DFT results

compound, system, method, remark, result
O vacancy close to the Ge(001)/GeO₂ interface, "1.9 Å into the amorphous GeO2 from interface 1, total charge 0, reaction: Ge-Ge + HF → Ge-F + H-Ge", r2SCAN meta-GGA, one path at one site in one model; an end point may not be fully relaxed; not checked against measurements, relative energy of the initial state (zero: separated neutral site and HF gas molecule) -0.35 eV; energy of the transition state with respect to the neutral site plus free HF 1.42 eV
V_O near the nitrided SiO₂/polar-face 4H-SiC interface, "5.6 Å into the amorphous SiO2 from interface 1, the Si face, (0001), of 4H-SiC against nitrided SiO2, total charge 0, reaction: Si-Si + HF → Si-F + H-Si", RPBE, one path at one site in one model; may include a change elsewhere in the stack; not checked against measurements, relative energy of the initial state (zero: separated neutral site and HF gas molecule) 0.16 eV; ΔE_FS vs. neutral site + HF(g) -2.04 eV